[DFT (PBEsol)] GaRhCoMo [P4/nmm], superlattice with 1/1 periodicity: density = 10.38 g/cm³, mean distance to the nearest neighbour = 2.559 Å, lattice constant a = 3.868 Å, lattice constant c = 7.003 Å, mean distance from Rh to its 12 nearest neighbours = 2.707 Å, mean distance from Co to its 12 nearest neighbours = 2.597 Å
[DFT (r2SCAN)] IrYAs [I4_1md]: density = 9.802 g/cm³, mean distance to the nearest neighbour = 2.634 Å, lattice constant a = 3.994 Å, lattice constant c = 15.12 Å, mean distance from Y to its 12 nearest neighbours = 3.134 Å
[hybrid DFT (HSE06)] Ga2TeSSe [Cc]: density = 4.292 g/cm³, mean distance to the nearest neighbour = 2.390 Å, lattice constant a = 10.40 Å, lattice constant b = 9.915 Å, lattice constant c = 7.287 Å, β of the conventional cell = 128.9 °
[DFT (r2SCAN)] Pd6TiHf [P4/mmm], superlattice with 2/2 periodicity: density = 11.76 g/cm³, mean distance to the nearest neighbour = 2.764 Å, lattice constant a = 3.941 Å, lattice constant c = 15.73 Å, mean distance from Ti to its 12 nearest neighbours = 2.766 Å, mean distance from Hf to its 12 nearest neighbours = 2.804 Å